{"formula": "HfTiVN3", "sg": "I4mm", "case": "+2.4% biaxial strain in the (001) plane, other dimensions held", "xc": "DFT (r2SCAN)", "DOS within ~0.2 eV of E_F [states/eV per atom]": 0.559, "strain energy [meV/atom]": 25.82, "average in-plane normal stress (+ tensile, − compressive) [GPa]": 15.77}
{"formula": "DyPdBi", "sg": "F-43m", "xc": "DFT-PBEsol", "remark": "not the ground state", "DOS within ~0.2 eV of E_F [states/eV per atom]": 2.900, "average band velocity magnitude at E_F [10⁵ m/s]": 0.547, "spin polarisation near the Fermi level [%]": -92.05, "largest atomic spin magnetic moment [μ_B]": 4.697}
{"formula": "IrO2", "case": "two-dimensional crystal", "xc": "DFT (LDA)", "DOS within ~0.2 eV of E_F [states/eV per atom]": 0.836, "mean 2D Young's modulus [N/m]": 144.2}
{"formula": "rhombohedral AlBNSb", "sg": "No. 160", "xc": "revPBE+D3(BJ)", "DOS within ~0.2 eV of E_F [states/eV per atom]": 0.150}
{"formula": "MnFeGaAs", "sg": "P21", "case": "+2.25% biaxial strain in the (010) plane", "xc": "DFT-PBE", "DOS within ~0.2 eV of E_F [states/eV per atom]": 0.638, "spin polarisation near the Fermi level [%]": -56.37, "largest atomic spin magnetic moment [μ_B]": 1.961}
{"formula": "CrSnO3", "sg": "R3", "xc": "DFT-PBEsol", "remark": "not the ground state", "DOS within ~0.2 eV of E_F [states/eV per atom]": 0.471, "largest atomic spin magnetic moment [μ_B]": 2.339}
{"formula": "HfZrSiGe", "sg": "Pm", "case": "-1% biaxial strain in the (001) plane", "xc": "WC", "DOS within ~0.2 eV of E_F [states/eV per atom]": 0.306}
{"formula": "rhombohedral Ni3Se2", "sg": "No. 155", "xc": "DFT-PBE", "DOS within ~0.2 eV of E_F [states/eV per atom]": 0.448, "Drude plasma energy ħω_p averaged over directions [eV]": 3.100, "ħω_p,ab [eV]": 3.078, "unscreened plasma frequency along c [eV]": 3.144, "mean ρ_0 × λ over crystal directions [10⁻¹⁶ Ω m²]": 19.18, "resistivity–mean free path product in the basal plane [10⁻¹⁶ Ω m²]": 19.20}
{"formula": "Au2Cu2In3Sn", "sg": "Pmm2", "case": "+1% biaxial strain in the (001) plane, other dimensions held", "xc": "optB88-vdW", "DOS within ~0.2 eV of E_F [states/eV per atom]": 0.340}
{"formula": "rutile MoO2", "case": "+3.6% [001] uniaxial strain", "xc": "DFT-PBEsol", "remark": "doubtful", "DOS within ~0.2 eV of E_F [states/eV per atom]": 0.292, "spin polarisation near the Fermi level [%]": 57.24}
{"formula": "tetragonal NiTlSb2", "sg": "No. 115", "case": "in the TlAlSb2 lattice", "xc": "revPBE", "DOS within ~0.2 eV of E_F [states/eV per atom]": 0.488, "average band velocity magnitude at E_F [10⁵ m/s]": 4.156}
{"formula": "AlCr2B2 MAB phase", "xc": "DFT-PBE", "DOS within ~0.2 eV of E_F [states/eV per atom]": 0.496}
{"formula": "Si4GeSn3", "sg": "P2", "xc": "WC", "DOS within ~0.2 eV of E_F [states/eV per atom]": 0.041}
{"formula": "tetragonal Ni2YB2C", "sg": "No. 139", "case": "pressurized to 5 GPa", "xc": "DFT-PBEsol", "DOS within ~0.2 eV of E_F [states/eV per atom]": 0.453}
{"formula": "rhombohedral NiCo3Mn", "sg": "No. 160", "xc": "DFT (r2SCAN)", "DOS within ~0.2 eV of E_F [states/eV per atom]": 0.900, "spin polarisation near the Fermi level [%]": -56.36, "largest atomic spin magnetic moment [μ_B]": 2.838}
{"formula": "trigonal AlAg", "sg": "No. 156", "xc": "DFT (LDA)", "DOS within ~0.2 eV of E_F [states/eV per atom]": 0.284, "average band velocity magnitude at E_F [10⁵ m/s]": 8.018}
{"formula": "orthorhombic NbTa3C4", "sg": "No. 47", "case": "[001] axis strained by +1.5%, remaining dimensions unchanged", "xc": "DFT-PBE", "remark": "doubtful: the k-mesh, or the interpolation on it, may be too coarse", "DOS within ~0.2 eV of E_F [states/eV per atom]": 0.322}
{"formula": "orthorhombic PtRu2Pd3Si3", "sg": "No. 38", "case": "+1% biaxial strain parallel to (001)", "xc": "DFT (LDA)", "DOS within ~0.2 eV of E_F [states/eV per atom]": 0.544}
{"formula": "rhombohedral Al3TiO6", "sg": "No. 146", "case": "+1.5% biaxial strain parallel to (0001)", "xc": "rev-vdW-DF2", "DOS within ~0.2 eV of E_F [states/eV per atom]": 0.489, "spin polarisation near the Fermi level [%]": 100, "largest atomic spin magnetic moment [μ_B]": 0.868, "strain energy [meV/atom]": 6.021, "average in-plane normal stress (+ tensile, − compressive) [GPa]": 7.140}
{"formula": "rhombohedral AgHP2O6", "sg": "No. 155", "xc": "PBEsol+D3(BJ)", "remark": "doubtful", "DOS within ~0.2 eV of E_F [states/eV per atom]": 0.108}
{"formula": "orthorhombic B4N3As", "sg": "No. 44", "case": "in the B4N3P lattice", "xc": "GFN1-xTB (tight binding)", "DOS within ~0.2 eV of E_F [states/eV per atom]": 0.131}
{"formula": "rhombohedral Al2Pd3Ni3", "sg": "No. 160", "case": "pressurized to 20 GPa", "xc": "DFT (r2SCAN)", "DOS within ~0.2 eV of E_F [states/eV per atom]": 0.500}
{"formula": "tetragonal WGeSi", "sg": "No. 107", "case": "applied [100]–[001] shear of +2.25%", "xc": "LDA (VWN)", "DOS within ~0.2 eV of E_F [states/eV per atom]": 0.174, "average band velocity magnitude at E_F [10⁵ m/s]": 4.865}
{"formula": "orthorhombic NbTa2VC4", "sg": "No. 25", "case": "[100] axis strained by -2.25%, remaining dimensions unchanged", "xc": "DFT-PBEsol", "remark": "doubtful: the average over energy may be far from the value at the Fermi level itself, and can even change the other way", "DOS within ~0.2 eV of E_F [states/eV per atom]": 0.393}
{"formula": "2H-Au", "case": "(11-20) biaxial strain, ε_∥ = +1%, ε_⊥ = 0", "xc": "optB88-vdW", "remark": "doubtful", "DOS within ~0.2 eV of E_F [states/eV per atom]": 0.296}
{"formula": "monoclinic MnPTe3", "sg": "No. 12", "xc": "rev-vdW-DF2", "DOS within ~0.2 eV of E_F [states/eV per atom]": 0.444, "largest atomic spin magnetic moment [μ_B]": 2.450}
{"formula": "theta-Ni2Si", "sg": "No. 194", "case": "pressurized to 10 GPa", "xc": "PBEsol+SOC", "remark": "doubtful: the average over energy may be far from the value at the Fermi level itself, and can even change the other way", "DOS within ~0.2 eV of E_F [states/eV per atom]": 0.550}
{"formula": "rhombohedral Fe2AsBr", "sg": "No. 166", "case": "in the Fe2PBr lattice", "xc": "DFT-PBEsol", "remark": "doubtful", "DOS within ~0.2 eV of E_F [states/eV per atom]": 0.749, "spin polarisation near the Fermi level [%]": -50.89}
{"formula": "hexagonal Ru3Mo", "sg": "No. 194", "xc": "DFT (r2SCAN)", "remark": "doubtful", "DOS within ~0.2 eV of E_F [states/eV per atom]": 0.953}
{"formula": "tetragonal NiPdFeMn", "sg": "No. 99", "case": "applied [100]–[001] shear of +2.25%", "xc": "DFT (LDA)", "DOS within ~0.2 eV of E_F [states/eV per atom]": 0.821, "average band velocity magnitude at E_F [10⁵ m/s]": 3.157, "spin polarisation near the Fermi level [%]": -46.17, "largest atomic spin magnetic moment [μ_B]": 3.443}
{"formula": "In2B3Sb5", "sg": "Fmm2", "case": "at 0.5 GPa", "xc": "r²SCAN+rVV10", "DOS within ~0.2 eV of E_F [states/eV per atom]": 0.381}
{"formula": "hexagonal MoNbS4", "sg": "No. 187", "case": "in the NbMoSe4 lattice", "xc": "rVV10", "DOS within ~0.2 eV of E_F [states/eV per atom]": 0.529}